Task: estimate the LDA result for intermetallic BaMgPd2Al2 in P-3m1.
Answer: volume per atom 21 Å³/atom

Task: estimate the r2SCAN result for intermetallic Ti4Co7Ni in P2/m (at p = 10 GPa).
Answer: volume per atom 11 Å³/atom

Q: What does LDA give for LiAlTe2 (lithium aluminum telluride) in I4/mcm?
A: The volume per atom is 25 Å³/atom.

Q: What does PBEsol give for intermetallic Ni2CuZn4 in I4/mmm?
A: The lowest q = 0 optical phonon frequency ν_opt (minus sign if imaginary) is 38.01 cm-1, the phonon resistivity ρph perpendicular to c at T = 300 K is 8.679 μΩ-cm, the c-axis electron-phonon resistivity at 300 K is 16.58 μΩ-cm, the electron-phonon coupling constant λ is 0.286 and the electron mean free path λ (300 K) is 11.24 nm.

Q: What does PET-OMAD-S (machine-learned potential) give for Hf3ZrBi2P2 in P3m1?
A: The lowest q = 0 optical phonon frequency ν_opt (minus sign if imaginary) is 69.17 cm-1.

Q: What does SCAN+rVV10 give for Rb2AsF5 in I4mm?
A: The volume per atom is 18 Å³/atom.

Task: estimate the r2SCAN result for Sc2Se2Te in Immm.
Answer: a 3.979 Å, cell parameter along the b axis 5.370 Å, lattice parameter c 12.66 Å, mass per unit volume 4.610 g/cm^3, average nearest-neighbor distance 2.738 Å and mean separation ⟨d⟩ between tellurium and its 4 closest neighbors 2.910 Å

Task: estimate the r2SCAN result for ordered Sc0.6Ga0.2Al0.2N in I4mm (keeping the Sc3InAlN5 lattice) (remark: without LO-TO splitting).
Answer: highest phonon wavenumber at q = 0 (without LO–TO splitting) 738 cm-1